First-principles data

When a substitutional chromium impurity at the hafnium site in ordered Hf$_{0.5}$Zr$_{0.5}$O$_{2}$ (space group Pc, #7) (polar orthorhombic phase, Hf and Zr in alternate (001) planes, charge 0, spin 1, about C1 symmetry, nucleus: Cr with 6 O at 1.79 to 2.15 Å, part of the defect and with the most spin) is calculated with r2SCAN on HSE06 geometries (remark: not checked against measurements), the ⁵³Cr quadrupolar coupling constant C$_{Q}$ is 23.0 MHz.